Calculated properties

compound & space group & system & method & substitution energy [eV] \\
\hline
Sc₅AlN₆ & C2/m & In at the Sc position (site 1 of 3), 1/10 substitution & r2SCAN & 4.82 \\